1. Li2ZnTe2 in Fdd2: DD-r2SCANH with spin-orbit coupling DD-r2SCANH minimum direct gap minus fundamental gap 0.00 eV
2. GeSi4O2S4 in I-4m2: r2SCAN calculated minimum vertical gap between the valence and conduction bands 2.28 eV
3. SiTeSe in I212121: r2SCAN+rVV10 shear modulus G 15 GPa, modulus of elasticity 38 GPa
4. BeAlAsTe in R3m, (11-20) face: r2SCAN VBM depth below vacuum 5.47 eV
5. antifluorite diberyllium boride, (210) face: PBEsol E_surf 1.72 J/m²
6. SbClF6 in C2/m: r2SCAN+rVV10 net magnetic moment μ 0.00 μ_B/atom
7. MgCdSb4 in F222: r2SCAN+rVV10 cell volume per atom 31.0 Å3/atom
8. CuAg2Ge2Si3P6 in I-42m, (110) face: r2SCAN E_surf 1.02 J/m²
9. TiSnWO6 in Pna21: r2SCANh calculated minimum vertical gap between the valence and conduction bands 2.90 eV, D_calc 6.29 g/cc, E_hull (compound itself excluded from the hull) 58 meV per atom
10. Pd5Au2O8 in C2/m: r2SCAN formation energy -0.42 eV per atom
11. SrAg2SiSe4 in I222: r2SCAN bulk modulus B 42 GPa
12. CsLiBe2I3BrCl2 in P1: GW (G0W0@r2SCAN) calculated bandgap 6.68 eV